Q: What does r2SCAN meta-GGA give for YPt2Ge in Pnma?
A: The a-axis length is 7.358 angstrom, the lattice constant b is 7.049 angstrom and the unit cell dimension c is 5.623 angstrom.